Computed values

| crystal | space group | case | functional | remark | result | experiment |
|---|---|---|---|---|---|---|
| FeCo3Al2 | P4/mmm | - | Meep, on r2SCAN | - | contrast for dense lines and spaces on the mask 97.0 %; best focus (BF) difference between two pitches on the photomask 5.8 nm | - |
| Ni3Cu5 (010) surface | Cmmm | - | DFT (r2SCAN) | - | specific surface energy 2.02 J/m^2 | - |
| bismuth arsenate | P21/c | - | r2SCAN+rVV10 | - | crystallographic density Dx 7.26 g/cm3; energy relative to the most stable decomposition products 9 meV per atom; cohesive energy per atom 4.33 eV atom⁻¹ | density = 6.86 g/cm³ (rooseveltite, monazite type) |
| Ag2GeSeS2 | Cmc21 | bands: hse06, direction: fastest, kelvin: 300, field: 100, length: 50, alpha: 1.01 | ensemble Monte Carlo (on r2SCAN's valleys corrected by HSE06, with an input set by hand) | with an input chosen by hand | maximum electron drift velocity 1.65 10⁷ cm/s; field required for 90% of maximum electron velocity 17 kV/cm; electric field at peak electron drift velocity 23 kV/cm; drop in electron drift velocity from its peak to its value at twice the peak field 35 %; electron drift velocity under an applied field of 100 kV/cm 0.56 10⁷ cm/s; mean electron energy ⟨E⟩ (F = 100 kV/cm) 0.618 eV | - |